Calculations on ZnNb2Te4 in F-43m with r2SCAN+rVV10 (remark: the magnetic order is undecided) yield a net magnetization of 0.29 μB/atom.